{"formula": "cristobalite-type AsBO4", "xc": "diffusion Monte Carlo on cohesion (with LDA's fixed nodes)", "DMC atomization energy per atom [eV/atom]": 5.28}
{"formula": "TiCrGe", "sg": "Pnma", "case": "(101) surface", "xc": "r2SCAN meta-GGA", "surface formation energy [J/m2]": 1.90}
{"formula": "Au3LaNi2Sb4", "sg": "R-3m, #166", "xc": "r2SCAN+rVV10", "formation energy per atom [eV/atom]": -0.21}
{"formula": "NiZrSnO6", "sg": "P212121", "xc": "r2SCAN+U+rVV10", "average volume per atom [Å³ per atom]": 11.0}
{"formula": "PdIn2GeTe5", "sg": "P21", "xc": "r2SCAN+rVV10", "magnetic moment [Bohr magnetons per atom]": 0.00}
{"formula": "CuFeO6Ru2", "sg": "C2/m, #12", "xc": "r2SCAN+U", "remark": "the magnetic order is undecided", "magnetic moment [Bohr magnetons per atom]": 0.20}
{"formula": "B2 FeTi", "xc": "r2SCAN meta-GGA", "calculated bandgap [eV]": 0.00, "observed": "band gap 0 eV (CsCl type, a metal, no gap)"}
{"formula": "Al2Se4Zn", "sg": "I4_1/a, #88", "xc": "r2SCAN meta-GGA", "modulus of rigidity [GPa]": 8, "E-modulus [GPa]": 21}
{"formula": "CNiSr", "sg": "C2/m, #12", "xc": "r2SCAN meta-GGA", "average volume per atom [Å³ per atom]": 18.0}
{"formula": "FeNiO6Y2", "sg": "P2_1/c, #14", "xc": "r2SCAN+U", "crystallographic density D_x [g/cm3]": 5.87, "formation energy ΔE_cp relative to the most competing phases [meV per atom]": 12, "total DOS at the Fermi energy [per eV per atom]": 0.12}
{"formula": "CaMgTe2", "sg": "P3m1, #156", "xc": "r2SCAN+rVV10", "magnetic moment [Bohr magnetons per atom]": 0.00}
{"formula": "CY", "sg": "C2/m, #12", "xc": "r2SCAN+rVV10", "average volume per atom [Å³ per atom]": 16.7}